Simulation summary

## Zn3RhSc4 (space group P4/mmm)
DFT (r2SCAN) results
interband part of Im ε(ω) at a photon energy of 0.5 eV: 20
interband part of Im ε(ω) at a photon energy of 0.75 eV: 12
interband part of Im ε(ω) at a photon energy of 1 eV: 10
interband part of Im ε(ω) at a photon energy of 1.25 eV: 16
interband part of Im ε(ω) at a photon energy of 1.5 eV: 18
interband part of Im ε(ω) at a photon energy of 2 eV: 13

## TaNb2Sn (space group P42/mmc)
DFT (r2SCAN) results
interband part of Im ε(ω) at a photon energy of 3 eV: 20
interband part of Im ε(ω) at a photon energy of 5 eV: 10

## RhY2Si3 (space group P6_3/mmc)
DFT (r2SCAN) results
interband part of Im ε(ω) at a photon energy of 0.5 eV: 32
interband part of Im ε(ω) at a photon energy of 0.75 eV: 34
interband part of Im ε(ω) at a photon energy of 1 eV: 21
interband part of Im ε(ω) at a photon energy of 1.25 eV: 17
interband part of Im ε(ω) at a photon energy of 1.5 eV: 20
interband part of Im ε(ω) at a photon energy of 2 eV: 21

## Mg2Zn15Al2 (space group R-3m)
DFT (r2SCAN) results
interband part of Im ε(ω) at a photon energy of 3 eV: 12
interband part of Im ε(ω) at a photon energy of 5 eV: 2.0

## Al7Ni2Sr3 (space group R-3m)
DFT (r2SCAN) results
interband part of Im ε(ω) at a photon energy of 3 eV: 13
interband part of Im ε(ω) at a photon energy of 5 eV: 6.1

## GaPt2Mg (space group I4/mmm)
DFT (r2SCAN) results
interband part of Im ε(ω) at a photon energy of 0.5 eV: 12
interband part of Im ε(ω) at a photon energy of 0.75 eV: 26
interband part of Im ε(ω) at a photon energy of 1 eV: 24
interband part of Im ε(ω) at a photon energy of 1.25 eV: 18
interband part of Im ε(ω) at a photon energy of 1.5 eV: 14
interband part of Im ε(ω) at a photon energy of 2 eV: 10

## Zn5Sc (space group C2/m)
DFT (r2SCAN) results
interband part of Im ε(ω) at a photon energy of 3 eV: 17
interband part of Im ε(ω) at a photon energy of 5 eV: 7.4

## AuPd4Sc5 (space group P4/mmm)
DFT (r2SCAN) results
interband part of Im ε(ω) at a photon energy of 3 eV: 4.8
interband part of Im ε(ω) at a photon energy of 5 eV: 13